{"compound": "bare W(110) surface", "system": "band of the C-H stretch of CH bonded to two C and W (the highest in wavenumber of 3 such; 2 modes per cell) at the reacting site after the step aniline → NHPh* + H* (aniline dissociates at a bond to H), cell covering 1.1 square nanometres", "method": "r2SCAN+rVV10", "remark": "not checked against measurements; the product may have lower forms", "integrated IR absorption intensity per cell, polarised along the surface normal [km/mol]": 0.7}